Simulation summary

DFT-r2SCAN gives the Ca_Zr-Ge_Zr complex in baddeleyite (zirconium dioxide) (ground-state structure at each charge state q) (remark: the pair may not be bound; not checked against measurements) a lowest principal value of the elastic dipole (positive if it expands the crystal) (charge -4, Fermi level at the valence band top) of 15.2 eV, a middle principal value of the elastic dipole (positive if it expands the crystal) (charge -4, Fermi level at the valence band top) of 19.3 eV and a highest principal value of the elastic dipole (positive if it expands the crystal) (charge -4, Fermi level at the valence band top) of 35.8 eV. DFT-r2SCAN gives Ga on Al's site next to interstitial N in wurtzite AlN (P63mc) (in its lowest form at each charge) (remark: not checked against measurements) a relaxation volume (charge +3, Fermi level at the valence band top) of 16.6 Å³, a relaxation volume (charge +3, Fermi level at the conduction band bottom) of 36.9 Å³, a slope of the formation energy with tensile biaxial strain in the (001) plane (charge +3, Fermi level at the valence band top) of -67 meV/%, a slope of the formation energy with tensile strain under uniaxial stress along [100] (charge +3, Fermi level at the valence band top, minimum over orientations) of -27 meV/% and a slope of the formation energy with tensile strain under uniaxial stress along [100] (charge +3, Fermi level at the valence band top, maximum over orientations) of -19 meV/%. HSE06 ΔSCF on r²SCAN+rVV10 geometries gives a C atom (in C5HF6O2; bonded to O and 2 C; one of 2 alike) of reacted hexafluoroacetylacetone (enol) (split into C5HF6O2 (on Zn) and H (on O)) on fluorinated w-ZnO(101̄0), 11.9 F nm⁻² (adsorption density 0.75 nm⁻²) (remark: not checked against measurements; the surface is metastable, as it has a lower form; other products may be lower; less sure, as electrons probably drifted into a level that the hole pulls down) a core-level C 1s binding-energy shift (relative to C bonded to O and 2 C in gaseous Hhfac, a mean over 2 such atoms) of -0.52 eV. r²SCAN+rVV10 predicts that the band of the bend of CH bonded to two C (the 4th highest in wavenumber of 8 such; 2 modes per cell) at the reacting site after the step O-H* + SiPh(OMe)3 → O-SiPh(OMe)2* + MeOH on OH-terminated α-cristobalite SiO₂(101) with 4.9 single Si-OH groups per nm² (1.6 nm² per periodic cell) (remark: such values missed their lab check in r2SCAN+rVV10; the product may have lower forms) has a harmonic wavenumber (intensity-weighted mean) of 1016 cm-1 and a harmonic wavenumber with D in place of H of 837 cm-1.